When aqueous [Sn(CH2N5)(OH)(H2O)2] (distorted seesaw, singlet, ligand bound by 1 ring N; ligand, in any protonation state: 5-aminotetrazolate) is calculated with B3LYP-D4/C-PCM with no outer waters, the highest harmonic wavenumber is 3803 cm-1. When aqueous [Bi(C2H8N2)(OH)(H2O)4]²⁺ (distorted pentagonal bipyramidal, singlet, ligand bound by 2 amine N; ligand, in any protonation state: ethylenediamine) is calculated with B3LYP-D4/C-PCM with no outer waters, the highest harmonic wavenumber is 3844 cm-1. We ran B3LYP-D4/C-PCM with no outer waters on aqueous [Hf(C6H4O2)2(H2O)3] (distorted pentagonal bipyramidal, singlet, ligand bound by 4 phenolic O; ligand, in any protonation state: catecholate) and found that its highest harmonic wavenumber is 3830 cm-1. When [Ge(H3SiO4)(H2O)3]+ in water (seesaw, singlet, ligand bound by 1 O, protonated at O ×3; ligand, in any protonation state: silicate) is calculated with B3LYP-D4/C-PCM with no outer waters, the highest harmonic wavenumber is 3829 cm-1. We ran B3LYP-D4/C-PCM with no outer waters on [Cd(C2H7NO)2(H2O)2]²⁺ in aqueous solution (distorted octahedral, singlet, ligand bound by 2 alcohol OH and 2 amine N, protonated at coordinated alcohol O ×2; ligand, in any protonation state: ethanolamine) and found that its highest harmonic wavenumber is 3830 cm-1. When [Pt(C2O4)(OH)(H2O)]- in aqueous media (square planar, singlet, ligand bound by 2 carboxyl O; ligand, in any protonation state: oxalate) is calculated with B3LYP-D4/C-PCM with no outer waters, the highest harmonic wavenumber is 3780 cm-1.